Computed values

compound & symmetry & method & remark & highest Γ-point phonon frequency [cm^-1] \\
\hline
trigonal MoWSi$_2$C$_4$ & P3m1 & PBEsol & without LO-TO splitting & 817 \\
tetragonal AlMg$_2$NaSe$_4$ & I-42m & PET-MAD-S 1.6 (machine-learned potential) & without LO-TO splitting & 359 \\
tetragonal YLiTe$_2$ & P4/mmm & vdW-DF-cx & without LO-TO splitting & 246 \\
cubic NbTiF$_6$ & Fm-3m & SevenNet-l3i5 (machine-learned potential) & without LO-TO splitting & 459 \\